Simulation summary

GGA-PBEsol gives Ar in an interstitial position in alpha-calcium difluoride (in the lowest form on its migration path) (remark: not checked against measurements) a relaxation volume of the defect with charge 0 of 21.2 Å³. r²SCAN gives O in an interstitial position in trigonal Ni2Al3 (space group P-3m1, No. 164) (having pushed one Ni off its site) a defect relaxation volume (180-site supercell) of 2.3 Å³, a minimum interatomic distance between the defect atom and Al of 1.83 Å and a Bader charge of the O defect atom of -1.85 e.